First-principles data

When a neutral H interstitial defect (Hᵢ) in HfTaSnSe₆ (space group Cm) (27-atom cell, chemical potentials of the pure elements) is calculated with BEEF-vdW (remark: doubtful: it includes the strain energy of another functional's geometry), the formation energy is 0.59 eV.
We ran r2SCAN+rVV10 on a neutral Y-on-Os antisite in Ra2YOsO6 (space group I4/mmm) (40-atom cell, from the pure elements) (remark: not the ground state) and found that its formation energy is -3.04 eV.